First-principles data

According to PBE, Sr2ZrNbO6 (P4/mmm) (started as P4/mmm) (remark: doubtful: it includes the strain energy of another functional's geometry) has an E_f of -3.0 eV atom⁻¹.

At the SevenNet-l3i5 (machine-learned potential) level, AuSn8Sb (C222) shows an E_f of 0.0 eV atom⁻¹.

At the AM05 level, Mn6SSe4Te (P3m1) (remark: doubtful: it includes the strain energy of another functional's geometry) shows an E_f of -0.1 eV atom⁻¹.

According to MACE-MPA-0 (machine-learned potential), Ti2AlC MAX phase has an E_f of -0.7 eV atom⁻¹.

At the MACE-MPA-0 (machine-learned potential) level, niobium nitride (P63mc) shows an E_f of -0.8 eV atom⁻¹. In the lab, NbN (phase not stated) shows a formation enthalpy of -59 kcal/mol (298 K).

At the PBE level, intermetallic Cr3MnGaAl (P4mm) shows an E_f of -0.1 eV atom⁻¹.

At the MACE-MPA-0 (machine-learned potential) level, Ca8Sb4OH2 (I4/mmm) shows an E_f of -1.3 eV atom⁻¹.

According to r2SCAN, LaPd2P2 (lanthanum palladium phosphide) (I4/mmm) (remark: doubtful: it includes the strain energy of another functional's geometry) has an E_f of -1.1 eV atom⁻¹.

At the rSCAN level, WPtTe4 (tungsten platinum telluride) (P2/m) (remark: doubtful: it includes the strain energy of another functional's geometry) shows an E_f of -0.1 eV atom⁻¹.

According to MACE-MPA-0 (machine-learned potential), intermetallic LaNi4Ga (P-6m2) has an E_f of -0.4 eV atom⁻¹.

At the r2SCAN+rVV10 level, SnGeSbGaS5 (P3m1) (remark: doubtful: it includes the strain energy of another functional's geometry) shows an E_f of -0.4 eV atom⁻¹.

According to PBEsol, Mn3O4 (Fdd2) has an E_f of -1.6 eV atom⁻¹. Measurements on Mn3O4 (I41/amd) find a formation enthalpy of -1386 kJ/mol (298 K).

At the SevenNet-0 (machine-learned potential) level, PbTi2ZrO6 (lead titanium zirconium oxide) (P4/mmm) shows an E_f of -2.4 eV atom⁻¹.

According to MACE-MPA-0 (machine-learned potential), Zn4SnSiO8 (P2/m) has an E_f of -1.8 eV atom⁻¹.

According to PBE, EuSiN2 (P3m1) has an E_f of -0.6 eV atom⁻¹.

At the r2SCAN+rVV10 level, Hf2Ru2AsP (P-6) (remark: doubtful: it includes the strain energy of another functional's geometry) shows an E_f of -1.0 eV atom⁻¹.

At the optB88-vdW level, WReS4 (tungsten rhenium sulfide) (P-6m2) (remark: doubtful: it includes the strain energy of another functional's geometry) shows an E_f of -0.7 eV atom⁻¹.

At the r2SCAN level, In2AsSb (P-4m2) shows an E_f of -0.3 eV atom⁻¹.

According to SevenNet-l3i5 (machine-learned potential), intermetallic PdNi (R-3m) (relaxed from the CuPt structure type) has an E_f of 0.1 eV atom⁻¹.

At the LDA level, In8Sb5As3 (Pm) shows an E_f of -0.1 eV atom⁻¹.

According to PBE, SnSiO4 (P63mc) (remark: doubtful) has an E_f of -2.0 eV atom⁻¹.

According to PBE+U, CdFeZnF6 (cadmium iron zinc fluoride) (Cc) has an E_f of -2.5 eV atom⁻¹.

According to TPSS, perovskite YGaO3 (Pnma) (remark: doubtful: it includes the strain energy of another functional's geometry) has an E_f of -2.8 eV atom⁻¹.

According to PBE+D3(BJ), InVP2Br2 (Pm) has an E_f of -0.3 eV atom⁻¹.

At the PBE level, La2Mn3AuSi4 (P-4m2) (remark: doubtful: it includes the strain energy of another functional's geometry) shows an E_f of -0.5 eV atom⁻¹.

At the LDA level, GaAl2BN4 (P3m1) (remark: doubtful: it includes the strain energy of another functional's geometry) shows an E_f of -0.6 eV atom⁻¹.

According to LDA, NbVS4 (niobium vanadium sulfide) (P-6m2) has an E_f of -1.1 eV atom⁻¹.

At the r2SCAN level, intermetallic CoCu3 (R-3m) (remark: doubtful: it includes the strain energy of another functional's geometry) shows an E_f of 0.1 eV atom⁻¹.

At the rSCAN level, SiSSe (P3m1) (remark: doubtful: it includes the strain energy of another functional's geometry) shows an E_f of -0.5 eV atom⁻¹.

At the PBEsol level, Zn2InAlO5 (P63/mmc) shows an E_f of -2.0 eV atom⁻¹.

At the PBE level, Cs2MoZnF6 (cesium molybdenum zinc fluoride) (Fm-3m) shows an E_f of -2.3 eV atom⁻¹.

According to rVV10, a two-dimensional crystal of SnSeTe (remark: doubtful: it includes the strain energy of another functional's geometry) has an E_f of 0.0 eV atom⁻¹.